DFT results

Q: What does r2SCAN+rVV10 give for Li₂S₃Ti in C2/m, monoclinic?
A: The crystallographic density Dx is 2.70 g/cm³, the E_hull (compound itself excluded from the hull) is -40 meV per atom and the cohesive energy of the solid is 4.46 eV per atom.

Q: What does DFT-PBE give for Cr3N2 in I4/mmm (no spin)?
A: The crystallographic density Dx is 6.81 g/cm³, the cohesive energy of the solid is 4.90 eV per atom and the DOS at EF is 0.90 per eV per atom.

Q: What does r2SCAN+U give for CuNiO₅S in C2/c, monoclinic?
A: The crystallographic density Dx is 4.48 g/cm³ and the E_hull (compound itself excluded from the hull) is 75 meV per atom.

Task: estimate the DFT-r2SCAN result for AgORb₃ in Pm3̄m, cubic.
Answer: crystallographic density Dx 3.63 g/cm³ and cohesive energy of the solid 2.17 eV per atom